DFT results

When substitutional nickel in elemental silicon (charge -2, spin 1, about C3v symmetry, nucleus: Si with 4 Si at 2.34 to 2.36 Å, 3.95 Å from the atom with the most spin, mean of 3 alike) is calculated with DD-PBE0 on HSE06 geometries, the atomic spin population (Voronoi partitioning) is 0.005 electrons.